formula	system	method	remark	result
*H2O + *F → *HF + *OH on Rh(100)	-	rev-vdW-DF2	this method missed its lab check; a lower minimum lies just before the saddle; no saddle was found on the path; the top lies below the separated reactants or products	E_a along the proposed path (from separately adsorbed reactants) 0.13 eV
diffusion of the Al self-interstitial along the coincidence interface of RuAl(110) with Ta-terminated WC-type TaN(0001)	6:10 lattice match, 24.7° rotation, strains of 1.6% and -0.5% in TaN	r²SCAN	this method missed its lab check; an idealized interface; the defect's lowest form includes an antisite, and might come apart; a path might leave an antisite behind	migration barrier in the easiest direction minus the bulk's, plus the segregation energy -0.37 eV
solid Mn(C5H5)(C3F4)(CO)2 (C3F4 has SMILES FC(F)=C=C(F)F)	molecular crystal, SG P-1, 2 f.u./primitive cell	rev-vdW-DF2	this method missed its lab check on differences between like compounds; this functional's sublimation energies depend on the pseudopotentials	E_sub (no ZPE or thermal corrections) 96.0 kJ/mol; sublimation enthalpy ΔH_sub at 298 K 90.6 kJ/mol; cohesive energy of the crystal relative to unrelaxed molecules 99.9 kJ/mol; negative of the monomer deformation energy in the crystal (−E_def) -3.9 kJ/mol
Al(CH3)2Br adsorbate on D0₂₃-type ZrAl3(110), Al termination	-	RPBE//rev-vdW-DF2	the same calculation in rev-vdW-DF2 missed its lab check; some starts fell apart, so it may be short-lived	E_ads (negative if bound) -0.64 eV; E_f (vs. Al(s), HBr(g), CH4(g), H2(g)) -0.39 eV
amorphous In-Ga-O with In:Ga = 1:2	H atom (neighbours Ga at 1.61 Å (which has 3 O); nearest O at 2.71 and 2.76 Å) at an O vacancy holding one H (charge -1; as H on metal; the missing O was bonded to 3 Ga; nearest metals Ga at 1.9 Å, Ga at 2.1 Å, Ga at 2.4 Å, Ga at 2.7 Å and Ga at 3.4 Å)	r²SCAN	such values missed their lab check, which had only other elements; a learned potential made the glass; it may ionize in a larger cell; metals trap two of the electrons, and in HSE06 such forms are almost never as stable as charge +1	C_Q(²H) 0.064 MHz; quadrupolar asymmetry 0.12
amorphous In-Zn-O with In:Zn = 1:5	Zn atom (bonded to 4 O at 1.91 to 2.05 Å) (the lower in coupling of 2 such), no defects, quench #4	HSE06 on r2SCAN geometries	such values missed their lab check; a learned potential made the glass	⁶⁷Zn NMR quadrupolar coupling parameter C_Q 20.4 MHz
low-cristobalite SiO2(101) carrying 4.9 single (Q³) SiOH groups per 100 Å²	reaction O-SiH3* + MeNH2 → O-SiH2(NHMe)* + H2 (co-reactant's ligand exchange; following O-H* + SiH3(NiPr2) → O-SiH3* + HNiPr2; the grafted Si is bonded to one O of the surface), 1.63 nm² surface cell	transition-state theory on RPBE//r2SCAN+rVV10	r2SCAN+rVV10 missed its lab check on barriers; a higher saddle may lie on the way	log10(r/s⁻¹) per free site from the gas at 1 Torr and 100 °C -13.3; log10(r/s⁻¹) per free site from the gas at 1 Torr and 200 °C -10.6; log10(r/s⁻¹) per free site from the gas at 1 Torr and 300 °C -8.9; log10(r/s⁻¹) per free site from the gas at 1 Torr and 400 °C -7.7; log10(k/s⁻¹) from the adsorbed state at 100 °C -6.0; log10(k/s⁻¹) from the adsorbed state at 200 °C -2.6
clean Ge(001)-(2×1) apart from the reaction site	reaction F* + H* → HF(g) (recombinative desorption) at neighbouring atoms of two dimers in one row (Ge-F and Ge-H), surface cell area 2.56 nm²	r2SCAN+rVV10	not checked against measurements	E_rxn to fully separated products 1.40 eV; ΔE_rxn (adsorbed products, before desorption) 1.26 eV; desorption energy E_des (gaseous product) 0.14 eV
perovskite-type SrZrO3/BaZrO3 superlattice with (110) interfaces	period of 1 + 1 cation planes, relaxed to zero stress, P42/nmc symmetry, axes a_pc ≤ b_pc	PBEsol on r2SCAN+rVV10 geometries	this method missed its lab check	high-frequency dielectric constant along a 4.81; b-axis optical permittivity 4.81; clamped-ion dielectric constant in the c direction 4.83
orthorhombic Pca2₁ Hf0.5Zr0.5O2	(101) layer, -3% biaxial strain, one quasi-random Hf16Zr16O64 structure, lowest polarization-inversion path found with no constraint on the path, 32 formula units	DFT-LDA	not checked against measurements; the path passes a structure below both polar states; its saddle is one of uniform reversal	ΔE_sw (switching barrier) 28.1 meV per formula unit
clean (0001) surface of the β polymorph of Si3N4	band of the C-H stretch of CH3 bonded to two Si (the highest in wavenumber of 3 such; one mode per cell) at the reacting site after the step SiMe3(NMe2) → SiMe3* + NMe2*, 1.5 nm² supercell	rev-vdW-DF2	not checked against measurements; the product may have lower forms	IR band intensity per simulation cell (electric field along the surface normal) 0.0 km/mol
hydroxylated wurtzite ZnO(0001) (5.6 bridging OH/nm²)	C atom (in C2H5OZn; bonded to 2 H, O and C) of the adsorbed product of the step O-ZnEt* + H2O2 → O-Zn(OEt)* + H2O (earlier: ZnEt2 binds at O-H and loses Et as C2H6), adsorbate coverage of 0.92 per nm²	PBEsol ΔSCF on r2SCAN+rVV10 geometries	not checked against measurements; the slab has an unscreened polarization field; the product may have lower forms	C 1s BE shift relative to C bonded to 3 H and C in isolated gas-phase DEZ -1.13 eV
wurtzite Al0.67Sc0.33N(0001) capacitor with short-circuited Mo(110) electrodes	8 cation planes thick, ordered alloy with zigzag chains of the rarer cation, bcc Mo strained to fit the film, single domain, with In in place of all the outermost cations at its top interface, polarized toward the top interface, planes counted from the interface that the polarization points away from	r2SCAN+rVV10	not checked against measurements; an interface reacted	DOS at the Fermi level in cation layer 7 0.0075 per eV per cation; DOS at the Fermi level in cation layer 8 0.083 per eV per cation
homogeneous gas-phase protolytic reaction between Mo(OH)3Cl2 and H2O producing Mo(OH)4Cl and HCl	-	r2SCAN-D4//ωB97X-D3(BJ)	the same calculation in ωB97M-V missed its lab check on transition metals' reaction enthalpies	heat of reaction ΔH at 298 K 13.1 kJ/mol
single Al adatom on bare rutile TiO2(110)	-	transition-state theory on rev-vdW-DF2 with r2SCAN+rVV10's prefactor	the same calculation in r2SCAN+rVV10 missed its lab check on barriers; the adatom is metastable, as it's lower once it enters or rearranges the surface; depends on the slab's thickness	k_hop,2 per path, second-easiest direction (T = 25 °C) 2.5e-17 s⁻¹; k_hop,2 per path, second-easiest direction (T = 100 °C) 2.9e-11 s⁻¹; k_hop,2 per path, second-easiest direction (T = 250 °C) 0.00025 s⁻¹; k_hop,2 per path, second-easiest direction (T = 400 °C) 1.7 s⁻¹
bare Pt(111)	surface Pt atom (bonded to 9 Pt, and to O of the adsorbate; 0.1 Å above the adsorbate-free surface's top heavy atom) beside intact adsorbed acetic acid, coverage 0.94 per nm²	PBEsol ΔSCF on r2SCAN+rVV10 geometries	-	Pt 4f7/2 core-level binding energy (CLBE, Fermi-level reference, aligned to one measured peak) 71.07 eV; Pt 4f7/2 relative binding energy (substrate line set to zero) 0.01 eV